Crystal  Symmetry  Case  experiment  Method  Remark  Result
TaNb<sub>2</sub>Mo<sub>5</sub>  I4/mmm  -  -  PET-OMat-S (machine-learned potential)  -  V/N 16.6 Å³ per atom
V<sub>2</sub>Pt<sub>3</sub>Ir<sub>3</sub>  P-6m2  -  -  r2SCAN meta-GGA  -  intrinsic resistivity at 300 K 37.7 μΩ·cm
In<sub>2</sub>SnPb  I-4m2  uniaxially strained by -1% along [010]  -  SOGGA  -  V/N 26.6 Å³ per atom
V<sub>6</sub>AgNi  Pm-3  -  -  r²SCAN+SOC  -  average DOS within approximately ±0.2 eV of the Fermi level 1.499 states/eV per atom
La2Ru2GeSi  P4mm  -  -  r2SCAN meta-GGA  -  frequency of the lowest Γ-point optical mode (negative values denote imaginary frequencies) 94.27 1/cm
In6PSb5  P3m1  on the lattice of Ga6PSb5  -  r2SCAN meta-GGA  -  average nearest-neighbor distance ⟨d<sub>NN</sub>⟩ 2.590 Å; In-site bond length averaged over the 4 nearest neighbours 2.613 Å
CoNi<sub>3</sub>  C2/m  -  Co0.25Ni0.75 (alloy, fcc, Fm-3m): saturation moment per atom = 0.876 μB (298 K)  r2SCAN meta-GGA  -  net magnetization 0.99 μ_B/atom
AuGaTe<sub>2</sub>  I-42d  uniaxially strained by +3.6% along [110]  -  DFT (PBEsol)  without LO-TO splitting  highest optical phonon frequency at Γ 195 1/cm